LaPt3Si [I4mm]
functional: r2SCAN
calculated band gap including spin-orbit coupling: 0.00 eV
experiment: LaPt3Si (P4mm): band gap 0 eV (a metal, no gap)